{"formula": "Co2Si", "sg": "Pnma", "xc": "r²SCAN+rVV10//rev-vdW-DF2", "ΔHf(298 K), harmonic approximation [eV atom⁻¹]": -0.352}